the reaction Mo(N(CH3)2)4* → Mo(CH3NCH2)(N(CH3)2)3* + H* on Si-terminated tetragonal MoSi2(112); optB88-vdW//rev-vdW-DF2 (remark: this method puts whole depositions too far uphill); reaction energy E_rxn, non-interacting separate adsorbates: -1.72 eV
cubic diamond (C), Pt on a lattice site (PtC), charge +2, no free-carrier scattering, 1e20 defects/cm³; HSE06 (partly with r2SCAN force constants) + T-matrix and Boltzmann transport (remark: the same calculation in r2SCAN missed its lab check on dopants that give free carriers; from a small supercell, whose images affect the defect strongly); LTC at 300 K with the defect modelled solely by its mass difference ΔM: 520 W/mK; LTC at 300 K with the defect modelled solely by changes in interatomic force constants: 1060 W/mK
perovskite-structured CdZrO3, stress-free, space group R3c, pseudocubic axes a ≤ b ≤ c; DFT (LDA) (remark: the same calculation in PBEsol on the r2SCAN+rVV10 structure missed its lab check); ion-clamped dielectric constant in the a direction: 5.19; electronic dielectric constant ε_∞ along b: 5.19; ε^∞_cc: 5.19
gas-phase ligand exchange between SiHCl3 and AlH(CH3)2 to form SiH2Cl2 and Al(CH3)2Cl; PW6B95-D3(BJ)//ωB97X-D3(BJ) (remark: not checked against measurements); 298 K reaction enthalpy: -78.9 kJ mol⁻¹